Hf6PdGa2 (10-10) surface in P-62m, #189, 13.5 Å thick by r2SCAN+SOC => work function 4.11 eV
MoRu2, (0001) surface slab, approx. thickness 13 Å, Ni instead of the outermost Ru by WC => work function 4.04 eV
Hf2TaNbGe2 (001) surface in Immm, #71, 22.0 Å thick by r²SCAN => work function 3.14 eV
CaIn3Bi2 (110) surface in C2/c, #15, 11.2 Å thick by MS-B86bl => work function 4.00 eV
Pd4AuSn (110) surface in C2/m, #12, 14.2 Å thick by r2SCAN-L => work function 4.63 eV
Ni2SeTe2 in P-1, (001) surface, 14.9 Å film by HSEsol => work function 4.96 eV
MgScPt (10-10) surface in P-62m, #189, 18.4 Å thick by r2SCAN+SOC => work function 3.41 eV
Sc5Bi4Se in I4/mmm, (001) surface, 14.6 Å film by r2SCAN+SOC => work function 3.88 eV
In4HgTe3 (110) surface in P2/c, #13, 11.1 Å thick by r²SCAN => work function 4.50 eV
La3IrNi2Zn3 (10-10) surface in P-62m, #189, 6.2 Å thick by HSE => work function 2.65 eV
MgMnSi (100) surface in P4/nmm, #129, 5.7 Å thick by HSEsol (remark: doubtful) => work function 4.23 eV
MgTi2Mo (110) surface in P4/mmm, #123, 9.1 Å thick by r²SCAN => work function 4.31 eV
Pt2Cu in P63/mmc, (0001) surface, 13.2 Å film by HSE => work function 5.75 eV
TaNbVW, (110) surface slab, approx. thickness 11 Å, Mo instead of the outermost Nb by HSE12s => work function 4.74 eV
PdAgZn2 in Fm-3m, (110) surface, 6.5 Å film by r²SCAN => work function 4.60 eV
Ti4FeNi (100) surface in Cmmm, #65, 8.4 Å thick by HSE => work function 3.97 eV
V8Co (110) surface in I4/mmm, #139, 6.2 Å thick by GAM => work function 4.65 eV
Ti2WMoC4 (11-20) surface in R3m, #160, 7.6 Å thick by GGA-PBEsol (remark: doubtful: the cell isn't fully relaxed) => work function 4.20 eV
Hf3RuZn2, (110) surface slab, approx. thickness 9 Å, Os instead of the outermost Ru by GGA-PBEsol => work function 4.32 eV
IrSb (11-20) surface in P63/mmc, #194, 6.0 Å thick by HSE => work function 4.96 eV
Mo2Ru3Ni (11-20) surface in P3m1, #156, 8.1 Å thick by HSE12s => work function 4.19 eV
V2WSi6 in C222, (001) surface, 12.7 Å film by r2SCAN+SOC => work function 4.12 eV
YHg3 (0001) surface in P63/mmc, #194, 9.7 Å thick by TM => work function 3.94 eV
ZrV2SnSe8 in C2, #5, 2D sheet, 1 ML by r²SCAN => work function 5.87 eV